Calculated properties

Calculations on KMgO₄V (Cc, monoclinic) with r2SCAN+rVV10 yield a density of 2.63 g/cm³, an energy above competing phases of 43 meV/atom and a cohesive energy of 5.42 eV/atom.
Calculations on Ba₃P₁₄ (R32, rhombohedral) with r2SCAN+rVV10 yield a density of 3.14 g/cm³ and a cohesive energy of 3.78 eV/atom.
Calculations on defect chalcopyrite Ga₂S₄Zn with r2SCAN+D4 yield a density of 3.84 g/cm³ and an energy above competing phases of -32 meV/atom. When it is measured, the density is 3.8 g/cm³ (defect chalcopyrite, structure assignment uncertain).
With PBE, we obtain for Cl₄GaTl (I4₁/a, tetragonal) a density of 3.57 g/cm³, an energy above competing phases of 7 meV/atom and a cohesive energy of 2.92 eV/atom.
Calculations on In₄Sr (C2/m, monoclinic) with r2SCAN yield a density of 6.38 g/cm³, an energy above competing phases of -10 meV/atom, a cohesive energy of 2.68 eV/atom and a states at Fermi level of 0.32 per eV per atom.
Calculations on CdFNaO (P4/mmm, tetragonal) with r2SCAN yield a density of 5.58 g/cm³, an energy above competing phases of 17 meV/atom and a cohesive energy of 3.55 eV/atom.
With r2SCAN, we obtain for ordered Cs₀.₅Rb₁.₅Se (P4̄m2, tetragonal) a density of 3.35 g/cm³, an energy above competing phases of 6 meV/atom and a cohesive energy of 2.59 eV/atom.
Calculations on HfNbO₆Y (P312, trigonal) with PBE yield a density of 6.28 g/cm³, an energy above competing phases of 78 meV/atom and a cohesive energy of 7.23 eV/atom.